{"formula": "bare (111) surface of Cu2O", "case": "ordered monolayer of the phosphonic acid C12H24F3O3P (R-PO(OH)2 → RPO3H* + H*, R = 12,12,12-trifluorododecyl, H* on a surface anion)", "xc": "r2SCAN+rVV10 on rev-vdW-DF2 geometries", "remark": "not checked against measurements; a non-stoichiometric surface may be more stable; a small difference, which magnifies errors; at one density or more, includes a rearrangement of the surface; at one density or more, a proton has passed between the heads, so the equation gives their average form", "grafting energy per additional molecule between grafting densities of 2.15 and 3.23 nm⁻² (negative = favourable) [eV]": -3.0}